Computed values

Within DFT (PBEsol), Co replacing Si in TiSi$_2$ (titanium disilicide) (Fddd, orthorhombic) (with a the shortest axis and c the longest) (remark: it's magnetic in only some functionals) is found to have a local magnetic moment of the Co defect atom along the cell's of 0.00 μB.